Computed values

At the r²SCAN level, phosgenite-type Br₂CO₃Pb₂ shows an electron occupation of the 6s subshell per lead atom of 1.9, a lead 6s band centre (filled states only, valence band top at zero) of -5.86 eV, an electron occupation of the 6p subshell per lead atom of 1.0, a lead 6p band centre (filled states only, valence band top at zero) of -2.90 eV, an electron occupation of the 2p subshell per carbon atom of 1.4 and a carbon 2p band centre (filled states only, valence band top at zero) of -6.22 eV.
According to r²SCAN, Co₂MgSc₂ in P4/m has an electron occupation of the 3d subshell per scandium atom of 2.0, an occupied Sc 3d band centre relative to EF of -1.68 eV, an electron occupation of the 3d subshell per cobalt atom of 7.9 and an occupied Co 3d band centre relative to EF of -1.87 eV.
At the r²SCAN level, INa₃O in Pm3̄m shows an electron occupation of the 2p subshell per oxygen atom of 5.4, an oxygen 2p band centre (filled states only, valence band top at zero) of -0.28 eV, an electron occupation of the 5p subshell per iodine atom of 5.6 and an iodine 5p band centre (filled states only, valence band top at zero) of -3.07 eV.
According to r2SCAN+rVV10, C₅H₁₁KO₈S in P2₁ has an electron occupation of the 3p subshell per potassium atom of 6.0, a potassium 3p band centre (filled states only, valence band top at zero) of -11.18 eV, an electron occupation of the 1s subshell per hydrogen atom of 0.6, a hydrogen 1s band centre (filled states only, valence band top at zero) of -5.50 eV, an electron occupation of the 2p subshell per carbon atom of 2.6 and a carbon 2p band centre (filled states only, valence band top at zero) of -5.20 eV.
According to r²SCAN, La₂OS₂ in P2₁/c has an electron occupation of the 3p subshell per sulfur atom of 4.7 and a sulfur 3p band centre (filled states only, valence band top at zero) of -1.42 eV.
According to r2SCAN+rVV10, Y6IrBi2 in P-62m has an electron occupation of the 6p subshell per bismuth atom of 3.8 and an occupied Bi 6p band centre relative to EF of -3.08 eV.
According to r²SCAN, Au₂Na₂Zn in Immm has an electron occupation of the 5d subshell per gold atom of 9.8, an occupied Au 5d band centre relative to EF of -4.64 eV, an electron occupation of the 3d subshell per zinc atom of 10 and an occupied Zn 3d band centre relative to EF of -7.62 eV.
At the r2SCAN+rVV10 level, CrHf₂Na₂Te₆ in C2/m shows an electron occupation of the 3d subshell per chromium atom of 4.8, an occupied Cr 3d band centre relative to EF of -2.37 eV, an electron occupation of the 5d subshell per hafnium atom of 2.7, an electron occupation of the 5s subshell per tellurium atom of 1.8, an occupied Te 5s band centre relative to EF of -11.76 eV and an electron occupation of the 5p subshell per tellurium atom of 4.6.
At the r²SCAN level, Ce5CuSn3 in P63/mcm shows an electron occupation of the 5s subshell per tin atom of 1.3, an occupied Sn 5s band centre relative to EF of -6.91 eV, an electron occupation of the 5p subshell per tin atom of 2.9 and an occupied Sn 5p band centre relative to EF of -1.53 eV.
According to r²SCAN, Fe7GaAl4 in P-3m1 has an electron occupation of the 3d subshell per iron atom of 6.8, an occupied Fe 3d band centre relative to EF of -2.58 eV, an electron occupation of the 4s subshell per gallium atom of 1.1, an occupied Ga 4s band centre relative to EF of -7.61 eV, an electron occupation of the 4p subshell per gallium atom of 2.5 and an occupied Ga 4p band centre relative to EF of -4.31 eV.
At the r²SCAN level, Ag₂GeSe₄Zn in I4̄ shows an electron occupation of the 4d subshell per silver atom of 9.9, a silver 4d band centre (filled states only, valence band top at zero) of -3.26 eV, an electron occupation of the 3d subshell per zinc atom of 10, a zinc 3d band centre (filled states only, valence band top at zero) of -6.86 eV, an electron occupation of the 4s subshell per germanium atom of 1.3 and a germanium 4s band centre (filled states only, valence band top at zero) of -9.93 eV.
According to r2SCAN+rVV10, I₄PtRb₂ in I4/mmm has an electron occupation of the 4p subshell per rubidium atom of 6.0, a rubidium 4p band centre (filled states only, valence band top at zero) of -10.20 eV, an electron occupation of the 5d subshell per platinum atom of 9.0, a platinum 5d band centre (filled states only, valence band top at zero) of -1.65 eV, an electron occupation of the 5p subshell per iodine atom of 5.4 and an iodine 5p band centre (filled states only, valence band top at zero) of -1.79 eV.
According to r²SCAN, InPt₄Sb₃Sr₂ in P4̄m2 has an electron occupation of the 5d subshell per platinum atom of 9.2, an occupied Pt 5d band centre relative to EF of -3.51 eV, an electron occupation of the 5s subshell per indium atom of 1.3, an occupied In 5s band centre relative to EF of -5.98 eV, an electron occupation of the 5p subshell per indium atom of 2.2 and an occupied In 5p band centre relative to EF of -3.33 eV.
At the r2SCAN+rVV10 level, AgMgSe₄Sn in Imma shows an electron occupation of the 4d subshell per silver atom of 9.7, an occupied Ag 4d band centre relative to EF of -3.82 eV, an electron occupation of the 5s subshell per tin atom of 1.3, an occupied Sn 5s band centre relative to EF of -7.68 eV, an electron occupation of the 5p subshell per tin atom of 2.1 and an electron occupation of the 4p subshell per selenium atom of 4.7.
At the r²SCAN level, Cu₃GaLa₂ in Pmm2 shows an electron occupation of the 4s subshell per gallium atom of 1.2, an occupied Ga 4s band centre relative to EF of -6.30 eV, an electron occupation of the 4p subshell per gallium atom of 2.3 and an occupied Ga 4p band centre relative to EF of -1.91 eV.
According to r2SCAN+rVV10, C13H23BrO in P21 has an electron occupation of the 2p subshell per carbon atom of 3.0, a carbon 2p band centre (filled states only, valence band top at zero) of -4.00 eV, an electron occupation of the 1s subshell per hydrogen atom of 0.7, a hydrogen 1s band centre (filled states only, valence band top at zero) of -4.59 eV, an electron occupation of the 2p subshell per oxygen atom of 4.8 and an oxygen 2p band centre (filled states only, valence band top at zero) of -3.06 eV.
At the r2SCAN+U level, SrCo₂(PO₄)₂·2H₂O in C2/m shows an electron occupation of the 2p subshell per oxygen atom of 5.1 and an oxygen 2p band centre (filled states only, valence band top at zero) of -3.87 eV.
At the r²SCAN level, Sc3V3Ru10B4 in Amm2 shows an electron occupation of the 2p subshell per boron atom of 2.4 and an occupied B 2p band centre relative to EF of -4.07 eV.
At the r²SCAN level, Al₈LaMn₄ in I4/mmm shows an electron occupation of the 3p subshell per aluminum atom of 2.3 and an occupied Al 3p band centre relative to EF of -3.56 eV.
According to r²SCAN, Mg2Pd4SnBi in R-3m has an electron occupation of the 6s subshell per bismuth atom of 1.8, an occupied Bi 6s band centre relative to EF of -11.35 eV, an electron occupation of the 6p subshell per bismuth atom of 3.7 and an occupied Bi 6p band centre relative to EF of -3.85 eV.
According to r²SCAN, F₆LiPbRh in P3̄1c has an electron occupation of the 2p subshell per fluorine atom of 5.6 and a fluorine 2p band centre (filled states only, valence band top at zero) of -4.46 eV.
At the r2SCAN+rVV10 level, C₁₀H₁₅N₃O₈ in P1 shows an electron occupation of the 2p subshell per carbon atom of 2.4, a carbon 2p band centre (filled states only, valence band top at zero) of -5.45 eV, an electron occupation of the 1s subshell per hydrogen atom of 0.6, a hydrogen 1s band centre (filled states only, valence band top at zero) of -6.50 eV, an electron occupation of the 2p subshell per oxygen atom of 4.7 and an oxygen 2p band centre (filled states only, valence band top at zero) of -3.23 eV.
According to r²SCAN, Ti2IrPd2PtAl2 in P-4m2 has an electron occupation of the 5d subshell per platinum atom of 9.0, an occupied Pt 5d band centre relative to EF of -4.35 eV, an electron occupation of the 3p subshell per aluminum atom of 2.4 and an occupied Al 3p band centre relative to EF of -4.07 eV.
According to r²SCAN, TiPd5Cu4 in P4/mmm has an electron occupation of the 3d subshell per titanium atom of 2.7, an occupied Ti 3d band centre relative to EF of -2.82 eV, an electron occupation of the 4d subshell per palladium atom of 9.4, an occupied Pd 4d band centre relative to EF of -3.09 eV, an electron occupation of the 3d subshell per copper atom of 9.8 and an occupied Cu 3d band centre relative to EF of -2.17 eV.
At the r²SCAN level, LaLuO₃ in R3̄c shows an electron occupation of the 4f subshell per lutetium atom of 14, a lutetium 4f band centre (filled states only, valence band top at zero) of -1.52 eV, an electron occupation of the 2p subshell per oxygen atom of 4.9 and an oxygen 2p band centre (filled states only, valence band top at zero) of -2.14 eV.
At the r2SCAN+U level, CsFeO₅Pa in C2/c shows an electron occupation of the 5f subshell per protactinium atom of 1.5, a protactinium 5f band centre (filled states only, valence band top at zero) of -1.89 eV, an electron occupation of the 2p subshell per oxygen atom of 4.8 and an oxygen 2p band centre (filled states only, valence band top at zero) of -2.05 eV.
At the r2SCAN+rVV10 level, ordered HgTe₀.₅Se₀.₅ in P4̄m2 shows an electron occupation of the 5d subshell per mercury atom of 10, an occupied Hg 5d band centre relative to EF of -6.92 eV, an electron occupation of the 5s subshell per tellurium atom of 1.9, an occupied Te 5s band centre relative to EF of -11.29 eV, an electron occupation of the 5p subshell per tellurium atom of 4.8 and an occupied Te 5p band centre relative to EF of -2.40 eV.
According to r²SCAN, Bi₂CaO₆Tc in P2₁/c has an electron occupation of the 6s subshell per bismuth atom of 1.8, a bismuth 6s band centre (filled states only, valence band top at zero) of -9.28 eV, an electron occupation of the 6p subshell per bismuth atom of 1.4, a bismuth 6p band centre (filled states only, valence band top at zero) of -4.68 eV, an electron occupation of the 4d subshell per technetium atom of 4.8 and a technetium 4d band centre (filled states only, valence band top at zero) of -3.32 eV.
According to r2SCAN+rVV10, F₄In₂Zn in P2₁/m has an electron occupation of the 3d subshell per zinc atom of 9.9, a zinc 3d band centre (filled states only, valence band top at zero) of -7.01 eV, an electron occupation of the 5s subshell per indium atom of 1.6, an indium 5s band centre (filled states only, valence band top at zero) of -3.38 eV, an electron occupation of the 5p subshell per indium atom of 0.8 and an indium 5p band centre (filled states only, valence band top at zero) of -4.85 eV.
At the r²SCAN level, InMg₈Pt₂ in C2/m shows an electron occupation of the 5d subshell per platinum atom of 9.6, an occupied Pt 5d band centre relative to EF of -3.58 eV, an electron occupation of the 5s subshell per indium atom of 1.7, an occupied In 5s band centre relative to EF of -5.58 eV, an electron occupation of the 5p subshell per indium atom of 3.7 and an occupied In 5p band centre relative to EF of -2.24 eV.
According to r2SCAN+rVV10, La₄Sb₅Y in I4/m has an electron occupation of the 5d subshell per lanthanum atom of 2.0, an electron occupation of the 4f subshell per lanthanum atom of 0.2, an occupied La 4f band centre relative to EF of -1.21 eV, an electron occupation of the 4d subshell per yttrium atom of 1.8, an electron occupation of the 5s subshell per antimony atom of 1.5 and an occupied Sb 5s band centre relative to EF of -8.56 eV.
According to r2SCAN+U, Na2BaFeV2O8 in C2/m has an electron occupation of the 5p subshell per barium atom of 5.9, a barium 5p band centre (filled states only, valence band top at zero) of -12.35 eV, an electron occupation of the 3d subshell per iron atom of 6.1, an iron 3d band centre (filled states only, valence band top at zero) of -3.77 eV, an electron occupation of the 3d subshell per vanadium atom of 3.0 and a vanadium 3d band centre (filled states only, valence band top at zero) of -5.13 eV.